BInPSb (Pmm2); PBE; lowest optical phonon at the zone centre (negative if imaginary) 51.04 cm⁻¹
MoSe2Te2W (P-6m2); PBE+D3(BJ); lowest optical phonon at the zone centre (negative if imaginary) 30.67 cm⁻¹
CuO2Sn (P4mm); LDA (remark: doubtful: it relaxed to a cell whose proportions differ from the given one's by over 8%); lowest optical phonon at the zone centre (negative if imaginary) 159.5 cm⁻¹
Ba2O6TaTi (P4/mmm), +1.12% shear strain between [100] and [001]; PBE; lowest optical phonon at the zone centre (negative if imaginary) 94.05 cm⁻¹
Hf2NbZr (Pmm2); PBE; lowest optical phonon at the zone centre (negative if imaginary) 35.41 cm⁻¹
MgBeO2 (P3m1); LDA; lowest optical phonon at the zone centre (negative if imaginary) 224.3 cm⁻¹
HSi3 (P-3m1); rev-vdW-DF2; lowest optical phonon at the zone centre (negative if imaginary) 75.58 cm⁻¹
wurtzite OZn; Tersoff (force field); lowest optical phonon at the zone centre (negative if imaginary) 115.8 cm⁻¹